DFT results

The reaction RuO4 → RuO3* + O* at a full inhibitor layer of (dimethylamino)trimethylsilane (bound by SiMe3(NMe2) → SiC5H14N* + ½ H2; 1.9 per nm²) on clean Ru(0001) surface (A = 1.57 nm² per cell) was studied in optB88-vdW//r2SCAN+rVV10 (remark: not checked against measurements; its electronic state is in doubt; the inhibitors move aside, over an unknown barrier), where its reaction energy (from the separated reactants to the adsorbed products) equals -4.15 eV. V_O defect in the interface region of Al2O3 on Al0.25Ga0.75N(0001) (N-face (000-1) Al0.25Ga0.75N/a-Al2O3 interface 2, site 4.7 Å into the Al2O3, bonded to 3 Al) was studied in r2SCAN meta-GGA (remark: one site in one model; a lower structure may be missing; the same calculation in HSE06 missed its lab check), where its transition level above valence band of Al0.25Ga0.75N (+2/+1) equals 2.09 eV. Within PBEsol + non-self-consistent spin-orbit coupling, a free-standing 1.36 nm thick (111) film of Pt in Fm-3m (6 atomic layers, 300 K, current along [1-21]) (remark: not checked against measurements) is found to have a ballistic conductance per width (Fermi level shifted by -0.2 eV) of 29.5 G₀/nm, a ballistic conductance per width (Fermi level shifted by -0.1 eV) of 28.5 G₀/nm, a ballistic conductance per width (Fermi level shifted by +0.1 eV) of 23.7 G₀/nm and a ballistic conductance per width (Fermi level shifted by +0.2 eV) of 21.7 G₀/nm. Si2Cl6/C54-TiSi2(111) (Si-terminated) was studied in detailed balance with unit sticking on r2SCAN+rVV10//rev-vdW-DF2 (remark: the same calculation in rev-vdW-DF2 missed its lab check on binding energies), where its log10 of the desorption rate constant in s⁻¹ (200 °C) equals 12.4, its log10 of the desorption rate constant in s⁻¹ (300 °C) equals 13.1 and its log10 of the desorption rate constant in s⁻¹ (400 °C) equals 13.6. Within r2SCAN+rVV10, Er on W's site in 2H-WSe2 in P63/mmc (remark: this charge state isn't settled) is found to have a Bader charge of the Er atom (defect charge 0) of 1.62 e and a Bader charge of the Er atom (defect charge -1) of 1.60 e. the breaking of the Si–N bond by an aqueous F⁻ ion in a Si(OSiH3)3-NHSiH3 cluster representing silicon oxynitride (extra explicit waters: 3, etchant: 1 M, mechanism: associative) was studied in B3LYP-D4/C-PCM (remark: this method missed its lab check; ωB97M-V's Si-N barriers are far below those from measured etch rates), where its Gibbs energy rise at 25 °C (between the two points that set ωB97M-V's barrier) equals 91.1 kJ/mol. The reaction Si-CH3 + H2 → Si-H + CH4 of one molecule with one Si-CH3 bond in organosilica glass (SiCOH) with equimolar CH3 and Si (model composition Si22C22O33H66) (at one 1.85 Å bond picked for a low product, with the attacked Si bonded to 3 O and 1 C, and the leaving C to 3 H and 1 Si at angles of 110°, 110° and 113° to the bond, in the product) was studied in r2SCAN+rVV10 (remark: the glass is a bond-switching model), where its distance from the attacked Si to the molecule's attacking H equals 1.48 Å. Within r2SCAN+rVV10, layered hexagonal (held flat) AlN with Sc on 50% of the cation sites (clamped to the wurtzite phase's (0001) plane at 0% biaxial strain, one quasi-random Al24Sc24N48 cell) is found to have an effective coordination number of Al of 3.9, a mean bond length of Al of 1.915 Å, an effective coordination number of Sc of 4.6, a mean bond length of Sc of 2.085 Å, an effective coordination number of N of 4.1 and a mean bond length of N of 1.990 Å. As on Al's site in wurtzite AlN in P63mc (charge +1, spin 1/2, about Cs symmetry, nucleus: Al with 4 N at 1.88 to 1.90 Å, 4.68 Å from the atom with the most spin, mean of 2 alike) was studied in HSE06 hybrid DFT (remark: this charge is never the stable one; rough, as it's sensitive to the k-mesh; the isotropic part lacks core polarization), where its principal ²⁷Al hyperfine value (smallest in size) equals 7.34 MHz, its principal ²⁷Al hyperfine value (middle in size) equals 7.44 MHz and its principal ²⁷Al hyperfine value (largest in size) equals 8.37 MHz. Within rev-vdW-DF2//r2SCAN+rVV10, the etch step H(g) → H (on the site's own Si), with the surface's Ge-Si parted (the first reaction of H• near the Si-Si dimer bond of (*Ge)(*Si)(*SiH)SiH; Ge in place of one of the site's Si neighbours) on Si(100)-(2×1), with one H on each dimer atom (1.18 nm² cell) (remark: not checked against measurements) is found to have a reaction energy (from the separated reactants to the product) of -1.24 eV. the reaction NbCp2* → Nb(cyclo[CCHCHCHCH])(Cp)* + H* on Si-terminated NbSi2(10-12) was studied in r2SCAN+rVV10//rev-vdW-DF2 (remark: this method puts whole depositions too far uphill), where its reaction energy (each species adsorbed separately) equals -0.79 eV. Within r2SCAN-D4//ωB97X-D3(BJ), the gas-phase dissociative electron attachment e⁻ + SiH2Et → SiHEt + H⁻ (remark: not checked against measurements) is found to have a thermochemical threshold energy at 0 K of 2.41 eV. Within r2SCAN+rVV10, the layered hexagonal polymorph of AlN (kept unbuckled) with scandium on 41.7% of all metal sites and every other basal plane left dopant-free (Al28Sc20N48 supercell, zero stress) is found to have an effective coordination number of Sc of 4.8, a mean bond length of Sc of 2.074 Å, an effective coordination number of Al of 4.8, a mean bond length of Al of 2.034 Å, an effective coordination number of N of 4.7 and a mean bond length of N of 2.048 Å. Within ωB97X-D3(BJ), gaseous In(SiCl3)Cl2⁻ (doublet, anion of: dichloro(trichlorosilyl)indium) is found to have a Hirshfeld charge on the In atom of 0.17 e, a Hirshfeld charge on the trichlorosilyl ligand of -0.37 e, a Hirshfeld charge on each lone Cl on the central In of -0.40 e, a Hirshfeld spin population on the In atom of 0.66, a Hirshfeld spin population on the trichlorosilyl ligand of 0.19 and a Hirshfeld spin population on each lone Cl on the central In of 0.08. a rearranged form of bare β-Ga2O3(010), after adsorbing 0.7 HF per nm² (1.37 nm² cell) was studied in r2SCAN+rVV10 (remark: a rebuilt layer, which a real surface needn't reach), where its shift of the vacuum level from the unmodified surface (against the potential deep in the slab) equals -0.29 eV. Within HSE06 on r2SCAN geometries, a Ga atom (bonded to 4 O; 2.12 Å from the defect) at an O vacancy (charge +2; the missing O was bonded to 2 In, 1 Ga and 1 Zn; nearest metals Ga at 2.1 Å, In at 2.2 Å, In at 2.7 Å, Zn at 2.9 Å and Ga at 3.1 Å) in low-density a-InGaZnO4 (ρ = 4.75 g/cm³) (remark: such values missed their lab check; a learned potential made the glass; includes a lasting rearrangement of the glass) is found to have a quadrupole coupling C_Q of ⁷¹Ga of 18.2 MHz.